{"formula": "InWO₄", "sg": "P2/c, #13", "xc": "r²SCAN", "E_f [eV atom⁻¹]": -2.0}
{"formula": "Rb₃Au₇", "sg": "Cmmm, #65", "xc": "r²SCAN", "E_f [eV atom⁻¹]": -0.3}
{"formula": "Hf2S3", "sg": "C2/m", "xc": "DFT-LDA", "E_f [eV atom⁻¹]": -1.7}
{"formula": "Lu₂Zr₂O₇", "sg": "C2/m, #12", "xc": "r2SCAN+rVV10", "E_f [eV atom⁻¹]": -3.7}